Ba2IrH5 (I4mm)
functional: r2SCAN meta-GGA
volume: 16.4 Å³ per atom